Simulation summary

crystal & space group & system & method & remark & conduction-band effective mass [m_0] \\
\hline
thortveitite-type In$_{2}$Si$_{2}$O$_{7}$ & - & - & DFT (PBEsol) & - & 0.35 \\
Li$_{5}$HF$_{4}$ & R-3m & - & DFT (r2SCAN) & - & 0.74 \\
PdLuLiGe & F-43m & - & DFT (PBEsol) & - & 0.32 \\
Sr$_{2}$OTe & P4/nmm & 8 GPa & DFT (r2SCAN) & - & 0.32 \\
Zn$_{5}$MgSeTe$_{5}$ & P3m1 & - & hybrid DFT (HSE06) & - & 0.13 \\
CaSeO$_{4}$ & I4$_{1}$/a & in the CaMoO$_{4}$ lattice & AM05 & - & 0.54 \\
Ta$_{2}$Y$_{3}$N$_{5}$O$_{2}$ & I4/mmm & 5 GPa & DFT (PBEsol) & doubtful: the gap is so narrow that the bands may be inverted & 0.10 \\
NaCsGeF$_{6}$ & P312 & - & MN15-L & - & 1.01 \\
InCdLiSe$_{3}$ & Cm & (010) biaxial strain, ε = +2% & hybrid DFT (HSE06) & - & 0.18 \\
Al3InP4S12Se4 & P1 & on the lattice of Al3GaP4S12Se4 & DFT (r2SCAN) & - & 0.79 \\
Ag2Zn2AlGaSe6 & P1 & -4.5% uniaxial strain along [010] & HISS & - & 0.16 \\
HfAg$_{2}$SeO$_{6}$ & R3 & - & DFT (r2SCAN) & - & 0.37 \\